Computed values

amorphous oxide with a metal composition of In:Ga:Zn = 2:1:3, O atom (bonded to 2 In and 2 Zn; 2.98 Å from the defect) at an O vacancy holding one H (charge +1; as H on metal; the missing O was bonded to 4 In; nearest metals In at 2.1 Å, In at 2.2 Å, In at 2.4 Å, In at 2.7 Å and Zn at 3.0 Å) / r2SCAN (remark: such values missed their lab check; a learned potential made the glass) / electric quadrupole coupling constant C_Q of the O-17 nucleus 2.89 MHz / asymmetry parameter of the nuclear quadrupole interaction 0.49
amorphous ternary oxide containing indium and zinc in a mole ratio of 1 to 2, O atom (bonded to 1 In and 3 Zn; 2.66 Å from the defect) at an O vacancy holding two H (charge +2; as one H on metal and a hydroxyl; the missing O was bonded to 2 In and 2 Zn; nearest metals Zn at 1.9 Å, In at 2.4 Å, Zn at 2.7 Å, In at 2.7 Å and Zn at 3.1 Å) / r2SCAN (remark: such values missed their lab check; a learned potential made the glass; the sign means little, as η is near 1) / electric quadrupole coupling constant C_Q of the O-17 nucleus 2.57 MHz / asymmetry parameter of the nuclear quadrupole interaction 0.97
amorphous ternary oxide containing indium and gallium in a mole ratio of 1 to 5, O atom (bonded to 3 Ga; 2.92 Å from the defect) at interstitial H (charge -1; as H on metal; nearest metals Ga at 1.5 Å, Ga at 2.7 Å, Ga at 2.9 Å, In at 3.2 Å and Ga at 3.3 Å) / r2SCAN (remark: such values missed their lab check; a learned potential made the glass; usually not the lowest form at this charge; includes a lasting rearrangement of the glass) / electric quadrupole coupling constant C_Q of the O-17 nucleus 6.98 MHz / asymmetry parameter of the nuclear quadrupole interaction 0.30
amorphous oxide with a metal composition of In:Ga:Zn = 3:1:1, O atom (bonded to 4 Zn; 3.21 Å from the defect) at an O vacancy with one H 2.1 Å away (charge -1; as H on metal; the missing O was bonded to 1 In and 3 Zn; the metals nearest to the vacant site are Zn at 1.6 Å, Zn at 1.9 Å, In at 2.0 Å, Zn at 2.7 Å and Zn at 3.3 Å) / HSE06 on r2SCAN geometries (remark: such values missed their lab check; a learned potential made the glass; it may ionize in a larger cell; metals trap two of the electrons, and in HSE06 such forms are almost never as stable as charge +1) / electric quadrupole coupling constant C_Q of the O-17 nucleus 2.10 MHz